Computed values

crystal & case & functional & remark & initial-state O 1s core-level binding energy shift relative to the O average in the defect-free film [eV] & defect-induced initial-state shift in the O 1s binding energy of the same atom [eV] \\
\hline
amorphous InGaZnO4 (cooled at 270 K/ps) & O atom (bonded to 3 In and 1 Zn; 3.57 Å from the defect) at interstitial H (charge -1; as a hydroxyl; nearest metals Zn at 2.5 Å, In at 2.7 Å, Ga at 2.9 Å, In at 3.0 Å and In at 3.0 Å) & DFT (r2SCAN) & not checked against measurements; a learned potential made the glass; it may ionize in a larger cell; metals trap two of the electrons, and in HSE06 such forms are almost never as stable as charge +1; without the cell's charged background, about 0.2 eV higher per unit of positive charge; with the core hole its sign may differ & -0.36 & -0.52 \\